Q: What does r²SCAN on HSE06 geometries give for the hydrogen–scandium complex (Hᵢ–Sc_{Hf}) in monoclinic hafnium oxide (P2₁/c, monoclinic) (charge +1, spin 1/2, about C1 symmetry, nucleus: Hf with 7 O at 2.05 to 2.21 Å, 2.19 Å from the atom with the most spin) (remark: the isotropic part lacks core polarization)?
A: The A_iso(¹⁷⁷Hf) is -15.6 MHz and the dipolar ¹⁷⁷Hf hyperfine coupling constant T (A∥ = a_iso + 2T) is -0.60 MHz.

Q: What does DD-PBE0 on HSE06 geometries give for the yttrium–carbon complex (Y_{Zr}–C_{O}) in HZO (Pc, monoclinic) (polar orthorhombic phase, Hf and Zr in alternate (001) planes, charge 0, spin 1/2, on the O site with 2 Hf and 1 Zr at a mean 2.11 Å, about C1 symmetry, nucleus: Hf with 6 O at 2.09 to 2.38 Å and 1 C at 2.21 Å, 2.21 Å from the atom with the most spin) (remark: this charge is never the stable one; the isotropic part lacks core polarization)?
A: The A_iso(¹⁷⁷Hf) is 77.6 MHz and the dipolar ¹⁷⁷Hf hyperfine coupling constant T (A∥ = a_iso + 2T) is 10.4 MHz.